SiH$_{3}$N(CH$_{3}$)$_{2}$(ads) on NiSi$_{2}$(111) (Si-term., 1.7 PF$_{3}$/nm² preadsorbed), surface cell area 1.15 nm²
functional: rev-vdW-DF2
remark: an adsorbed state may be short-lived
shortest bond from adsorbate N to surface Si: 2.05 Å
C-N bond length within the adsorbate: 1.50 Å
N-Si bond length within the adsorbate: 1.84 Å
longest Si-H bond length within the adsorbate: 1.49 Å